{"compound": "nickel ruthenium selenide (Ni2RuSe6)", "space_group": "Pbca", "method": "r2SCAN meta-GGA", "volume [Å³/atom]": 18}